According to r2SCAN molecular dynamics, one impact of a neutral 25 eV Ar atom on hydroxylated monoclinic HfO2(-111), with 2.3 terminal OH, 2.3 bridging OH and 2.3 H2O per nm² (target at 0 K, bombarded at normal incidence, line of incidence 1.16 Å from H (0.2 Å above the surface) and 1.18 Å from O (0.3 Å deep), depth zero at the highest host atom, negative on the vacuum side) (remark: one trajectory, not a mean) has a distance between the projectile and the closest atom at time 129.5 fs of 3.77 Å.
According to r2SCAN molecular dynamics, one impact of a neutral 25 eV Ar atom on α-quartz SiO2(0001) with 9.7 geminal silanols per nm² after 6.3 OH per nm² were exchanged for F (normal incidence, on a line 0.42 Å from F at the top and 1.70 Å from H 0.1 Å below the top, slab at 0 K, depth measured down from the highest host atom, negative above it) (remark: one trajectory, not a mean) has a distance between the projectile and the closest atom at time 71.2 fs of 2.24 Å, a distance between the projectile and the closest atom at time 111.7 fs of 2.38 Å, a distance between the projectile and the closest atom at time 152.2 fs of 2.08 Å, a distance between the projectile and the closest atom at time 233.2 fs of 3.18 Å and a distance between the projectile and the closest atom at time 273.7 fs of 3.52 Å.